Computed values

Q: What does MACE-MPA-0 (machine-learned potential) give for tetragonal SnSr₄Te₅ (I4/mmm, #139) (+1.5% uniaxial strain along [001])?
A: The mean atomic volume is 37.4 Å^3/atom.